Computed values

Task: estimate the r2SCAN+rVV10 result for rhombohedral indium fluoride (101̄1) on an orthorhombic germanium selenide (100) substrate.
Answer: ideal work of separation 0.437 J m⁻², minimum distance across the interface d_min 2.21 angstrom and interface dipole potential step ΔV 2.94 eV

Q: What does r2SCAN+rVV10 with HSE06 band edges give for cubic xenon(111) on top of hexagonal molybdenum diselenide (0001)?
A: The valence band offset Ev(Xe) − Ev(MoSe₂) is -2.66 eV and the conduction band offset Ec(Xe) − Ec(MoSe₂) is 2.90 eV.

Task: estimate the r2SCAN+rVV10 result for cubic LaMg₂(110) on a fcc copper(110) substrate.
Answer: ideal work of separation 2.67 J m⁻², minimum distance across the interface d_min 2.52 angstrom and contact potential difference Φ(LaMg₂) − Φ(Cu) -1.37 eV

Task: estimate the r²SCAN result for UZnAs2 (P4/nmm).
Answer: density 9.25 g/cc, decomposition energy (negative if stable) 155 meV atom⁻¹, cohesive energy per atom 3.73 eV/atom and DOS at the Fermi level 0.50 per eV per atom

Task: estimate the r2SCAN+rVV10 result for Nb(110) on N-ended Ta2N(11−21) (ε-Fe2N structure).
Answer: ideal work of separation 3.89 J m⁻², work of adhesion (capped at twice the metal surface energy) 3.89 J m⁻², Young's contact angle 55.2 degrees and film–substrate separation 1.32 angstrom

Task: estimate the r2SCAN with HSE06 band edges result for amorphous hafnium silicate with an Ir₃Mo metal gate (remark: a learned potential made the glass; doubtful).
Answer: p-type Schottky barrier height 4.15 eV

Q: What does r2SCAN with HSE06 band edges give for amorphous hafnium silicate with a nickel metal gate (remark: a learned potential made the glass; doubtful)?
A: The p-type Schottky barrier height is 4.32 eV.

Task: estimate the r2SCAN+rVV10 with HSE06 band edges result for monoclinic tantalum pentoxide (100) on top of monoclinic ScAl₃N₄(010) [wurtzite (11-20)].
Answer: valence band offset Ev(Ta₂O₅) − Ev(ScAl₃N₄) -0.657 eV and conduction band offset Ec(Ta₂O₅) − Ec(ScAl₃N₄) -1.01 eV